We ran rev-vdW-DF2 on SiHOCH(CH3)2 adsorbed on the Si/Ti-terminated Ti5Si3(0001) surface (remark: this method missed its lab check; the program warned about an electronic state) and found that its formation energy referenced to gas-phase CH4, H2O, SiH4 and H2 is -0.63 eV.

We ran rev-vdW-DF2 on N(CH3)2 adsorbed on Si-terminated tetragonal MoSi2(112) precovered with 1.2 N(CH3)2 per nm² (surface cell area 1.65 nm²) (remark: this method missed its lab check on clean surfaces) and found that its E_f [CH4(g)/NH3(g)/H2(g) reference] is 0.66 eV.

We ran r2SCAN on a vacancy on a Si site near the interface of pseudomorphic Si on Si0.75Ge0.25(001) (2.1 Å into the Si0.75Ge0.25 from interface 1, at a site bonded to 4 Si, Fermi level at the VBM of Si0.75Ge0.25, against Si) (remark: one site in one model; not checked against measurements) and found that its ΔHf (q = -2) is 4.77 eV.

We ran r²SCAN+rVV10//rev-vdW-DF2 on N(CH3)2 adsorbed on the Co/Si-terminated CoSi2(110) surface (remark: the same calculation in rev-vdW-DF2 missed its lab check) and found that its E_f [CH4(g)/NH3(g)/H2(g) reference] is 0.74 eV.

We ran HISS on Zn on Al's site near the interface of amorphous Al2O3 on amorphous InGaZn4O7 (0.1 Å into the amorphous Al2O3 from interface 2, at a site bonded to 4 O, Fermi level at the VBM of amorphous InGaZn4O7, against hcp Zn and fcc Al) (remark: one site in one model; a hybrid's energy for a metal is a doubtful reference; not checked against measurements) and found that its ΔHf (q = 0) is 6.60 eV and its ΔHf (q = -1) is 7.90 eV.

We ran r2SCAN on a silicon vacancy near the interface of SiO2 with the (001) surface of relaxed Si0.5Ge0.5 (0.8 Å into the Si0.5Ge0.5 from interface 2, at a site bonded to 1 Ge + 2 O + 1 Si, Fermi level at the VBM of Si0.5Ge0.5, against Si) (remark: one site in one model; the defect moves or rebonds away from this site; not checked against measurements) and found that its ΔHf (q = -1) is 2.62 eV and its ΔHf (q = -2) is 3.03 eV.

We ran r²SCAN+rVV10//rev-vdW-DF2 on Co(CH3CH(CH2)NC(CH3)NCH(CH3)CH3) adsorbed on Co/Si-terminated CoSi(100) precovered with 15.4 Si per nm² (surface cell area 1.56 nm²) (remark: the same calculation in rev-vdW-DF2 missed its lab check on clean surfaces; the surface itself rearranges; the layer rearranges into a higher form than its reference, and a lower one may exist; the layer is metastable; the slab's lower magnetic state isn't used) and found that its formation energy referenced to solid Co and gas-phase CH4, NH3 and H2 is 5.72 eV.

When the cyclo-CCH2CH2CHCCHCH2CH adsorption structure on Pt(111) is calculated with rev-vdW-DF2 (remark: this method missed its lab check), the energy of formation from CH4(g) and H2(g) is 6.80 eV.